Crystal & Case & Method & Effective coordination number of O & Mean bond length of O [Å] \\
\hline
rs-GaN doped with 4.17 cation% Zn and 4.17 anion% O & 0 GPa, Ga46Zn2N46O2 quasirandom supercell, single configuration & r²SCAN+rVV10 & 5.9 & 2.156 \\
Ce-substituted Hf0.5Zr0.5O2 with the tetragonal P42/nmc structure and an Ce cation fraction of 6.25% & Hf15Zr15Ce2O64 SQS supercell, one configuration, matched to the polar phase's (001) plane at -2% biaxial strain, own lowest-energy orientation & r²SCAN+rVV10 & 3.4 & 2.152 \\
P21/c Hf0.5Zr0.5O2 with 3.12% of the cations replaced by Ce & 0 GPa, Zr16Hf15CeO64 quasirandom supercell, single configuration & r²SCAN+rVV10 & 3.4 & 2.139 \\
tetragonal P42/nmc Hf0.5Zr0.5O2 with Lu substituting 6.25% of the cation sites and charge-compensating vacancies on 1.56% of the O sites & 0 GPa, Hf15Zr15Lu2O63 quasirandom supercell, single configuration & r²SCAN+rVV10 & 3.4 & 2.157 \\